Calculated properties

r2SCAN gives tetragonal Mo$_4$Nb$_5$Pd (P4/mmm, #123) an Im ε$_{inter}$ at ħω = 3 eV of 20 and an Im ε$_{inter}$ at ħω = 5 eV of 18. r2SCAN predicts that monoclinic InMgSn$_4$ (C2/m, #12) has an average Mg Bader charge of 1.46 e, an average In Bader charge of -0.14 e and an average Sn Bader charge of -0.33 e. r2SCAN+rVV10 gives orthorhombic Ba$_2$HfMgS$_5$ (Cmc2$_1$, #36) a hull distance of 55 meV/atom, a cohesive energy of 5.23 eV per atom, a mass per unit volume of 4.68 g cm⁻³ and a DFT+SOC formation energy of -2.080 eV per atom. r2SCAN gives orthorhombic Cu$_5$Ga$_2$Ir (Pbam, #55) a 4p orbital population per Ga atom (occupied states) of 2.6 and a centroid of the occupied Ga 4p PDOS (E$_F$ = 0) of -4.49 eV. r2SCAN predicts that Ba3CaPd (Pm-3m) has an average Ba Bader charge of 0.92 e, an average Ca Bader charge of -1.10 e and an average Pd Bader charge of -1.66 e. r2SCAN+U shifted to the HSE06 gap predicts that rhombohedral F$_6$Fe$_3$O$_6$Sb$_4$ (R3m, #160) has a theoretical optical absorption onset relative to E$_g$ of 1.59 eV, a direct absorption edge (α = 10 μm⁻¹) of 4.81 eV, an α$_{direct}$ at λ = 589 nm of 0.023 per μm and an ideal solar conversion efficiency of a 0.5 micron thick PV cell without phonon-assisted absorption of 2.3 %. r2SCAN gives cubic O$_3$Re an average Re Bader charge of 2.98 e and an average O Bader charge of -0.99 e. r2SCAN predicts that orthorhombic Ag$_2$La$_3$N (Cmmm, #65) has a Fermi-level DOS projected onto La 5d orbitals (per eV per La atom) of 0.83, a Fermi-level DOS projected onto La 4f orbitals (per eV per La atom) of 0.094, a Fermi-level DOS projected onto Ag 4d orbitals (per eV per Ag atom) of 0.036 and a Fermi-level DOS projected onto N 2p orbitals (per eV per N atom) of 0.072.